perovskite SrHfO3 with 1 Hf replaced by Sc and 1 O by F in a supercell of 8 formula units, most stable configuration found, fully relaxed, P1 symmetry, pseudocubic a ≤ b ≤ c
functional: PBEsol on r²SCAN+rVV10 geometries
remark: not checked against measurements
mean Born effective charge of Sc along a: 4.57 e
mean Born effective charge of Sc along b: 3.61 e
mean Born effective charge of Sc along c: 4.64 e
mean Born effective charge of O along a: -2.74 e
mean Born effective charge of O along b: -2.61 e
mean Born effective charge of O along c: -2.74 e

TiO2:Sc,H (rutile, 2 Sc_Ti + 2 H_i in 8 f.u.), lowest-energy configuration found, relaxed to zero stress, space group P1, parent rutile axes with a ≤ b
functional: PBEsol on r²SCAN+rVV10 geometries
remark: not checked against measurements
mean Born effective charge of Sc along a: 4.15 e
mean Born effective charge of Sc along b: 4.34 e
mean Born effective charge of Sc along c: 4.90 e
mean Born effective charge of Ti along a: 5.35 e
mean Born effective charge of Ti along b: 5.45 e
mean Born effective charge of Ti along c: 6.40 e